## near-interfacial O_i defect in an a-HfO2/a-InGa3Zn2O8 stack, 4.1 Å into the amorphous HfO2 from interface 2, bonded to 2 Hf + 1 O at charge 0, bonded to 5 Hf at charge -2, Fermi level at the VBM of amorphous InGa3Zn2O8, against O2 molecules
hybrid DFT (HSE06) results
remark: one site in one model; its depth differs with its charge; not checked against measurements
formation energy, charge state -1: 3.43 eV

## As vacancy near the interface of Al2O3 on As-terminated In0.5Ga0.5As(001), 6.8 Å into the In0.5Ga0.5As from interface 1, the upper As-terminated (001) face of In0.5Ga0.5As against Al2O3, at a site bonded to 2 Ga + 2 In, Fermi level at the VBM of In0.5Ga0.5As, against grey As
HISS results
remark: one site in one model; the defect moves or rebonds away from this site; not converged with the cell's size; not checked against measurements
formation energy, charge state -3: 6.45 eV

## interstitial H near the interface of Al2O3 on As-terminated GaAs(001), 3.5 Å into the amorphous Al2O3 from interface 2, the lower As-terminated (001) face of GaAs against Al2O3, bonded to 1 O at charge +1, bonded to 1 Al at charge -1, Fermi level at the VBM of GaAs, against H2 molecules
hybrid DFT (HSE06) results
remark: one site in one model; not checked against measurements
formation energy, charge state +1: 0.75 eV
formation energy, charge state -1: 0.30 eV

## a-In-Ga-Zn-O (In:Ga:Zn = 1:3:2) containing an O_i defect, at a site where it rests at charge 0 as a peroxide ion, with O bonded to Ga at 1.88 Å, Zn at 2.05 Å, and O bonded to Zn at 2.13 Å, In at 2.21 Å, Fermi level at the conduction band minimum, against ½O2
HSE06 (relaxed in HSE06) results
remark: a learned potential made the glass; not checked against measurements, and a related check on crystals missed; one site in one model
formation energy of the defect in the -1 charge state: 0.20 eV

## CHOH adsorbate on Ir(211) predosed with 1.6 hfac per square nanometre, 1.82 nm² cell, hfac: hexafluoroacetylacetonate
optB88-vdW//rev-vdW-DF2 results
remark: the same calculation in rev-vdW-DF2 missed its lab check on clean surfaces
formation energy E_f with respect to gaseous CH4, H2O and H2: 0.38 eV

## SiH3SiH2SiH2 adsorbate on a tetragonal MoSi2(112) slab with Si termination and a pre-existing I adlayer of 5.6 atoms nm⁻², 1.24 nm² cell
r2SCAN+rVV10//rev-vdW-DF2 results
remark: the same calculation in rev-vdW-DF2 missed its lab check on clean surfaces; the surface itself rearranges; the layer rearranges into a higher form than its reference, and a lower one may exist; the search may have missed a lower arrangement of the layer
E_form using SiH4 gas and H2 gas as references: -0.11 eV
coverage-induced change in adsorption energy from the clean surface (positive if weaker): 0.94 eV

## a-In-Sn-Zn-O (In:Sn:Zn = 4:1:1) containing an H_i defect, mean over sites, Fermi level at the conduction band minimum, against ½H2
DFT (r2SCAN) results
remark: a learned potential made the glass; not checked against measurements; some of its traps are shallow in r2SCAN, and may ionise in a larger cell
formation energy of the defect in the -1 charge state: 1.12 eV

## O_i defect in amorphous In-Zn oxide, cation ratio In:Zn = 1:3, at a site where it rests at charge 0 as a peroxide ion, with O bonded to Zn at 1.98 Å, Zn at 2.04 Å, Zn at 2.42 Å, and O bonded to Zn at 1.98 Å, Zn at 2.04 Å, Fermi level at the conduction band minimum, against ½O2
HSE06 (relaxed in HSE06) results
remark: a learned potential made the glass; not checked against measurements, and a related check on crystals missed; one site in one model; includes a lasting rearrangement of the glass
formation energy of the defect in the -1 charge state: 0.59 eV
formation energy of the defect in the -2 charge state: -0.46 eV

## CH3CHI adsorbed on Rh(111) precovered with 2.5 Me-amd per nm², 1.57 nm² cell, Me-amd: N,N'-dimethylacetamidinate
RPBE//rev-vdW-DF2 results
remark: the same calculation in rev-vdW-DF2 missed its lab check on clean surfaces
formation energy E_f with respect to gaseous CH4, HI and H2: 3.78 eV

## SiCl on Si-terminated TaSi2(10-12) with 11.8 preadsorbed Si atoms per nm², 1.53 nm² cell
r2SCAN+rVV10//rev-vdW-DF2 results
remark: the same calculation in rev-vdW-DF2 missed its lab check on clean surfaces; the surface itself rearranges; the layer rearranges into a higher form than its reference, and a lower one may exist
formation energy E_f with respect to gaseous SiH4, HCl and H2: -1.38 eV
coverage-induced change in adsorption energy from the clean surface (positive if weaker): 0.22 eV

## Cu(CH3CH(CH3)NC(CH2)NCH(CH3)CH3) adsorbed on Al/Cu-terminated η2-CuAl(001) (axes b < c < a)
optB88-vdW//rev-vdW-DF2 results
remark: the same calculation in rev-vdW-DF2 missed its lab check
E_f (vs. Cu(s), CH4(g), NH3(g), H2(g)): 5.32 eV

## H interstitial near the Si(110) interface with SiO2, 3.0 Å into the amorphous SiO2 from interface 2, bonded to 1 O at charge +1, bonded to 1 Si at charge -1, Fermi level at the VBM of Si, against H2 molecules
hybrid DFT (HSE06) results
remark: one site in one model; not checked against measurements
formation energy, charge state +1: 0.42 eV